{"formula": "thiodithiazyl dichloride", "sg": "P2_1", "case": "2D sheet, 1 layer", "xc": "HSE06+D3", "calculated band gap [eV]": 2.6}
{"formula": "(11-20)-oriented Ti4CuGaN2 surface", "sg": "P-6m2", "case": "7.4 Å film", "xc": "DFT (PBEsol)", "calculated band gap [eV]": 0.0}
{"formula": "(110)-oriented Sc5ZrRh4 surface", "sg": "P4/mmm", "case": "4.5 Å film", "xc": "DFT (PBEsol)", "calculated band gap [eV]": 0.0}
{"formula": "(11-20)-oriented HfNbCN surface", "sg": "P3m1", "case": "6.2 Å film", "xc": "hybrid DFT (HSE06)", "calculated band gap [eV]": 0.0}
{"formula": "(101)-oriented Zn2In3 surface", "sg": "P4/mbm", "case": "12.6 Å film", "xc": "DFT (r2SCAN)", "calculated band gap [eV]": 0.0}
{"formula": "Cu2NiO3", "sg": "Pmmn", "xc": "DFT-LDA", "remark": "not the ground state", "calculated band gap [eV]": 0.0}
{"formula": "(110)-oriented TiNbMoAl surface", "sg": "P4mm", "case": "9.2 Å film", "xc": "DFT (r2SCAN)", "calculated band gap [eV]": 0.0}
{"formula": "NiAlO4", "sg": "Pmmm", "xc": "DFT (PBEsol)", "calculated band gap [eV]": 0.0}
{"formula": "Zn2InAl2", "sg": "I4/mmm", "case": "(100) surface, 5.9 Å film", "xc": "DFT (PBEsol)", "calculated band gap [eV]": 0.0}
{"formula": "(101)-oriented Mg5Au4Ge surface", "sg": "P4/mmm", "case": "9.5 Å film", "xc": "DFT (r2SCAN)", "calculated band gap [eV]": 0.0}
{"formula": "(101)-oriented tetragonal triuranium silicide surface", "case": "7.3 Å film", "xc": "HSE03", "calculated band gap [eV]": 0.0, "lab value": "bulk U3Si (I4/mcm): band gap 0 eV (metallic, no gap)"}
{"formula": "Nb6CuAs2", "sg": "P-62m", "xc": "hybrid DFT (HSE06)", "calculated band gap [eV]": 0.0}
{"formula": "Y2Sc8AlGaN12", "sg": "Cm", "xc": "r2SCAN0", "calculated band gap [eV]": 2.1}
{"formula": "(010)-oriented strontium iron niobate surface", "sg": "P2_1/c", "case": "5.6 Å film", "xc": "HISS", "remark": "not the ground state", "calculated band gap [eV]": 3.9, "lab value": "bulk Sr2FeNbO6 (cubic double perovskite, Fm-3m): band gap 2.06 eV"}
{"formula": "titanium monoantimonide", "sg": "P2_13", "xc": "MS2", "calculated band gap [eV]": 0.0}
{"formula": "TiV2C2", "case": "slab cut parallel to the (11-20) plane, about 7 Å thick (on the ordered crystal's own axes)", "xc": "hybrid DFT (HSE06)", "calculated band gap [eV]": 0.0}
{"formula": "Ti3Pt4Si4", "sg": "Immm", "xc": "LAK", "calculated band gap [eV]": 0.0}
{"formula": "(110)-oriented W2IrRh surface", "sg": "P4/mmm", "case": "3.9 Å film", "xc": "DFT (PBEsol)", "calculated band gap [eV]": 0.0}
{"formula": "BaCa4Te5", "sg": "C2/m", "xc": "r2SCAN+SOC", "calculated band gap [eV]": 1.6}
{"formula": "MgCd3Zn2S6", "sg": "Cm", "xc": "DFT (r2SCAN)", "calculated band gap [eV]": 2.1}
{"formula": "(11-20)-oriented CrIr surface", "sg": "P-6m2", "case": "12.0 Å film", "xc": "DFT-LDA", "calculated band gap [eV]": 0.0}
{"formula": "(110)-oriented TiNi4 surface", "sg": "I4/m", "case": "15.9 Å film", "xc": "HSE12s", "calculated band gap [eV]": 0.0}
{"formula": "Y2SSe2", "sg": "C2/m", "xc": "evGW@r2SCAN", "calculated band gap [eV]": 3.0}
{"formula": "Cd3HgZnS5", "sg": "R3m", "case": "(11-20) surface, 4.1 Å film", "xc": "PBEsol+D3", "calculated band gap [eV]": 2.3}